Calculated properties

Q: What does a mean-field microkinetic model on RPBE//rev-vdW-DF2 (worse than guessing on published processes) give for thermal ALD of HfSi on Si-terminated HfSi(210) (axes b < c < a) from HfCpCl3, then Si2H6 (doses: 10 Pa for 2 s then 100 Pa for 10 s, with 5 s purges) (remark: this model missed its lab check; the model has no sink for the precursor's carbon, so any that stays limits growth; no growth of HfSi, with solid SiC favoured; that may be false, as this functional puts deposition too far uphill)?
A: The net Hf atom uptake per ALD cycle at 300 °C is 0.00 atoms/nm² and the net Si atom uptake per ALD cycle at 300 °C is 0.00 atoms/nm².